Compound & System & Theory & Remark & Thermodynamic charge-state transition energy (0/-1) measured from the valence band top of amorphous La$_{2}$O$_{3}$ [eV] \\
\hline
near-interface oxygen vacancy in a-La$_{2}$O$_{3}$/a-SiO$_{2}$ & 4.9 Å into the amorphous La2O3 from interface 1, at a site bonded to 4 La & r2SCAN & one site in one model; the glass itself may hold the carrier; includes a wider rearrangement of the stack; the carrier is trapped on other atoms nearby; not converged with the cell's size; the same calculation in HSE06 missed its lab check & 3.52 \\